tetragonal NiCaAs$_{2}$ (P4/nmm) was studied in r2SCAN meta-GGA, where its unscreened Drude plasma energy equals 5.08 eV, its lowest bare plasma energy over all polarisations equals 1.59 eV, its lowest bulk plasmon energy equals 16.01 eV, its plasmonic FOM (−Re ε/Im ε) at 633 nm equals 1.0, its solar-weighted absorptance of an optically thick sample equals 36 % and its luminous transmittance of a 10 nm thick film equals 49 %.
Within r2SCAN meta-GGA, Y6Mg23Rh (Fm-3m) is found to have an unscreened Drude plasma energy of 2.29 eV, a lowest bulk plasmon energy of 11.33 eV, a plasmonic FOM (−Re ε/Im ε) at 633 nm of 0.68, a solar-weighted absorptance of an optically thick sample of 28 %, a luminous transmittance of a 10 nm thick film of 24 % and a mean ε2 over 800–2500 nm (interband only, no Drude term) of 60.
Within r2SCAN meta-GGA, L10 IrMn is found to have an unscreened Drude plasma energy of 5.15 eV, a lowest bare plasma energy over all polarisations of 4.20 eV, a solar-weighted absorptance of an optically thick sample of 38 %, a luminous transmittance of a 10 nm thick film of 8 %, a width of the photon-energy range with hyperbolic dispersion of 0.00 eV and a mean ε2 over 800–2500 nm (interband only, no Drude term) of 26.
orthorhombic AlRh$_{2}$Sc$_{6}$ (Immm) was studied in r2SCAN meta-GGA, where its unscreened Drude plasma energy equals 1.54 eV, its lowest bare plasma energy over all polarisations equals 1.31 eV, its lowest bulk plasmon energy equals 12.58 eV, its plasmonic FOM (−Re ε/Im ε) at 633 nm equals 0.17, its solar-weighted absorptance of an optically thick sample equals 42 % and its luminous transmittance of a 10 nm thick film equals 27 %.
Within r2SCAN meta-GGA, monoclinic In$_{3}$Pt$_{2}$MgBa$_{2}$ (Cm) is found to have an unscreened Drude plasma energy of 3.20 eV, a lowest bare plasma energy over all polarisations of 2.70 eV, a lowest bulk plasmon energy of 10.69 eV, a plasmonic FOM (−Re ε/Im ε) at 633 nm of 0.09, a solar-weighted absorptance of an optically thick sample of 44 % and a luminous transmittance of a 10 nm thick film of 32 %.
Within r2SCAN+rVV10, monoclinic LaRaCl$_{4}$ (C2/c) is found to have an unscreened Drude plasma energy of 1.75 eV, a lowest bare plasma energy over all polarisations of 0.06 eV, a lowest bulk plasmon energy of 1.23 eV, an interband absorption edge of 1.56 eV, an above-plasmon transparency window width of 0.33 eV and a solar-weighted absorptance of an optically thick sample of 81 %.
Within r2SCAN meta-GGA, Y2ZnGa3 (Pmm2) is found to have an unscreened Drude plasma energy of 4.75 eV, a lowest bare plasma energy over all polarisations of 4.04 eV, a lowest bulk plasmon energy of 14.30 eV, a plasmonic FOM (−Re ε/Im ε) at 633 nm of 0.02, a solar-weighted absorptance of an optically thick sample of 45 % and a luminous transmittance of a 10 nm thick film of 32 %.
Within r2SCAN meta-GGA, rhombohedral Ag$_{3}$Ca$_{4}$Si (R-3m) is found to have an unscreened Drude plasma energy of 4.07 eV, a lowest bare plasma energy over all polarisations of 3.98 eV, a lowest bulk plasmon energy of 11.06 eV, a plasmonic FOM (−Re ε/Im ε) at 633 nm of 1.1, a solar-weighted absorptance of an optically thick sample of 37 % and a luminous transmittance of a 10 nm thick film of 50 %.
Within r2SCAN meta-GGA, hexagonal dihafnium sulfide (Hf$_{2}$S) (P6$_{3}$/mmc) is found to have an unscreened Drude plasma energy of 2.99 eV, a lowest bulk plasmon energy of 19.73 eV, a solar-weighted absorptance of an optically thick sample of 53 %, a luminous transmittance of a 10 nm thick film of 25 %, a width of the photon-energy range with hyperbolic dispersion of 0.00 eV and a mean ε2 over 800–2500 nm (interband only, no Drude term) of 14.
Within r2SCAN+rVV10, rhombohedral polonium is found to have an unscreened Drude plasma energy of 10.91 eV, a lowest bare plasma energy over all polarisations of 10.85 eV, a lowest bulk plasmon energy of 5.39 eV, a plasmonic FOM (−Re ε/Im ε) at 633 nm of 17, a solar-weighted absorptance of an optically thick sample of 2 % and a luminous transmittance of a 10 nm thick film of 33 %.
tetragonal CuZr$_{2}$ (I4/mcm) was studied in r2SCAN meta-GGA, where its unscreened Drude plasma energy equals 3.65 eV, its lowest bare plasma energy over all polarisations equals 3.55 eV, its lowest bulk plasmon energy equals 16.02 eV, its plasmonic FOM (−Re ε/Im ε) at 633 nm equals 0.51, its solar-weighted absorptance of an optically thick sample equals 34 % and its luminous transmittance of a 10 nm thick film equals 26 %.
tetragonal Sn$_{4}$RhMg (I4/mcm) was studied in r2SCAN meta-GGA, where its unscreened Drude plasma energy equals 4.41 eV, its lowest bare plasma energy over all polarisations equals 3.42 eV, its lowest bulk plasmon energy equals 14.04 eV, its plasmonic FOM (−Re ε/Im ε) at 633 nm equals 0.14, its solar-weighted absorptance of an optically thick sample equals 36 % and its luminous transmittance of a 10 nm thick film equals 17 %.
tetragonal Rh$_{3}$RuHf$_{4}$ (I4/mmm) was studied in r2SCAN meta-GGA, where its unscreened Drude plasma energy equals 5.35 eV, its lowest bare plasma energy over all polarisations equals 5.25 eV, its lowest bulk plasmon energy equals 12.33 eV, its plasmonic FOM (−Re ε/Im ε) at 633 nm equals 0.08, its solar-weighted absorptance of an optically thick sample equals 42 % and its luminous transmittance of a 10 nm thick film equals 39 %.
tetragonal InCuHf$_{4}$ (P4/mmm) was studied in r2SCAN meta-GGA, where its unscreened Drude plasma energy equals 3.42 eV, its lowest bare plasma energy over all polarisations equals 2.64 eV, its lowest bulk plasmon energy equals 15.66 eV, its solar-weighted absorptance of an optically thick sample equals 45 %, its luminous transmittance of a 10 nm thick film equals 19 % and its width of the photon-energy range with hyperbolic dispersion equals 0.00 eV.
SrPt5Ga2 (Immm) was studied in r2SCAN meta-GGA, where its unscreened Drude plasma energy equals 4.59 eV, its lowest bare plasma energy over all polarisations equals 3.59 eV, its lowest bulk plasmon energy equals 13.14 eV, its solar-weighted absorptance of an optically thick sample equals 40 %, its luminous transmittance of a 10 nm thick film equals 18 % and its width of the photon-energy range with hyperbolic dispersion equals 0.00 eV.
Within r2SCAN meta-GGA, tetragonal AlZn$_{5}$Ag$_{2}$Mg$_{2}$ (P4/mbm) is found to have an unscreened Drude plasma energy of 6.02 eV, a lowest bare plasma energy over all polarisations of 4.85 eV, a lowest bulk plasmon energy of 11.50 eV, a plasmonic FOM (−Re ε/Im ε) at 633 nm of 1.2, a solar-weighted absorptance of an optically thick sample of 18 % and a luminous transmittance of a 10 nm thick film of 16 %.
Within r2SCAN meta-GGA, Sc3Fe2Zn (P4/mmm) is found to have an unscreened Drude plasma energy of 4.20 eV, a lowest bare plasma energy over all polarisations of 3.47 eV, a lowest bulk plasmon energy of 13.25 eV, a plasmonic FOM (−Re ε/Im ε) at 633 nm of 0.11, a solar-weighted absorptance of an optically thick sample of 45 % and a luminous transmittance of a 10 nm thick film of 35 %.
NiAs-type manganese monoantimonide (P6$_{3}$/mmc) was studied in r2SCAN meta-GGA, where its unscreened Drude plasma energy equals 4.98 eV, its lowest bare plasma energy over all polarisations equals 4.87 eV, its lowest bulk plasmon energy equals 16.21 eV, its plasmonic FOM (−Re ε/Im ε) at 633 nm equals 0.35, its solar-weighted absorptance of an optically thick sample equals 38 % and its luminous transmittance of a 10 nm thick film equals 32 %.
Within r2SCAN meta-GGA, cubic TaBaO$_{3}$ (Pm-3m) is found to have an unscreened Drude plasma energy of 4.84 eV, a lowest bulk plasmon energy of 2.04 eV, an above-plasmon transparency window width of 0.06 eV, a plasmonic FOM (−Re ε/Im ε) at 633 nm of 1.7, a solar-weighted absorptance of an optically thick sample of 39 % and a luminous transmittance of a 10 nm thick film of 85 %.
Within r2SCAN meta-GGA, Sc5Pd4Sn (P4/mmm) is found to have an unscreened Drude plasma energy of 4.72 eV, a lowest bare plasma energy over all polarisations of 3.07 eV, a lowest bulk plasmon energy of 11.52 eV, a plasmonic FOM (−Re ε/Im ε) at 633 nm of 0.40, a solar-weighted absorptance of an optically thick sample of 41 % and a luminous transmittance of a 10 nm thick film of 43 %.
Within r2SCAN meta-GGA, orthorhombic AuPtNb$_{2}$ (Cmmm) is found to have an unscreened Drude plasma energy of 6.00 eV, a lowest bare plasma energy over all polarisations of 5.46 eV, a lowest bulk plasmon energy of 13.39 eV, a plasmonic FOM (−Re ε/Im ε) at 633 nm of 0.44, a solar-weighted absorptance of an optically thick sample of 35 % and a luminous transmittance of a 10 nm thick film of 22 %.
Within r2SCAN meta-GGA, hexagonal Zn$_{2}$Pd$_{3}$Sc$_{3}$ (P6$_{3}$/mcm) is found to have an unscreened Drude plasma energy of 3.35 eV, a lowest bare plasma energy over all polarisations of 3.12 eV, a lowest bulk plasmon energy of 11.91 eV, a plasmonic FOM (−Re ε/Im ε) at 633 nm of 0.67, a solar-weighted absorptance of an optically thick sample of 36 % and a luminous transmittance of a 10 nm thick film of 36 %.
Within r2SCAN meta-GGA, tetragonal Ir$_{3}$CoY$_{2}$Si$_{4}$ (P-4m2) is found to have an unscreened Drude plasma energy of 3.97 eV, a lowest bare plasma energy over all polarisations of 2.35 eV, a lowest bulk plasmon energy of 19.56 eV, a plasmonic FOM (−Re ε/Im ε) at 633 nm of 0.21, a solar-weighted absorptance of an optically thick sample of 42 % and a luminous transmittance of a 10 nm thick film of 30 %.
tetragonal Au$_{3}$RhLa$_{2}$Ge$_{4}$ (P-4m2) was studied in r2SCAN meta-GGA, where its unscreened Drude plasma energy equals 4.05 eV, its lowest bare plasma energy over all polarisations equals 3.22 eV, its lowest bulk plasmon energy equals 13.16 eV, its plasmonic FOM (−Re ε/Im ε) at 633 nm equals 0.05, its solar-weighted absorptance of an optically thick sample equals 42 % and its luminous transmittance of a 10 nm thick film equals 27 %.